At the detailed balance with unit sticking on optB88-vdW//rev-vdW-DF2 level, P(CH3)3 adsorbed on Al/Cu-terminated η2-CuAl(001) (axes b < c < a) (remark: the same calculation in rev-vdW-DF2 missed its lab check on binding energies) shows a log10 k_des(200 °C) in s⁻¹ of 2.0, a log10 k_des(300 °C) in s⁻¹ of 4.5 and a log10 k_des(400 °C) in s⁻¹ of 6.1.